Simulation summary

Ti2AgAl in P4/mmm, same cell size and shape as Ti2RuAl by PBE → resistivity times mean free path, ρλ (in the basal plane) 10.69 10⁻¹⁶ Ω m², resistivity times mean free path, ρλ (along c) 24.55 10⁻¹⁶ Ω m²
LaCu2 in P6/mmm by PBEsol → resistivity times mean free path, ρλ (in the basal plane) 9.554 10⁻¹⁶ Ω m², resistivity times mean free path, ρλ (along c) 15.82 10⁻¹⁶ Ω m²
Ta2HfC3 in I4/mmm by PBEsol → resistivity times mean free path, ρλ (in the basal plane) 9.383 10⁻¹⁶ Ω m², resistivity times mean free path, ρλ (along c) 8.601 10⁻¹⁶ Ω m², Poisson's ratio (Hill average) 0.213, longitudinal speed of sound in a polycrystal 6.598 km/s, transverse speed of sound in a polycrystal 3.985 km/s, elastic Debye temperature 584.0 K
AgPt in P-6m2 by r²SCAN+rVV10 → resistivity times mean free path, ρλ (in the basal plane) 7.152 10⁻¹⁶ Ω m², resistivity times mean free path, ρλ (along c) 13.50 10⁻¹⁶ Ω m²
TaW2 in I4/mmm, same cell size and shape as TaNi2 by PBE → resistivity times mean free path, ρλ (in the basal plane) 6.323 10⁻¹⁶ Ω m², resistivity times mean free path, ρλ (along c) 5.964 10⁻¹⁶ Ω m²
ZrTe2 in P-3m1 by PBE+D3(BJ) → resistivity times mean free path, ρλ (in the basal plane) 22.53 10⁻¹⁶ Ω m², resistivity times mean free path, ρλ (along c) 62.85 10⁻¹⁶ Ω m²
IrRu2Ni in P-6m2 by PBE → resistivity times mean free path, ρλ (in the basal plane) 5.529 10⁻¹⁶ Ω m², resistivity times mean free path, ρλ (along c) 6.595 10⁻¹⁶ Ω m²
TaO2 in R-3m by PBE+D3(BJ) → resistivity times mean free path, ρλ (in the basal plane) 6.775 10⁻¹⁶ Ω m², resistivity times mean free path, ρλ (along c) 57.28 10⁻¹⁶ Ω m²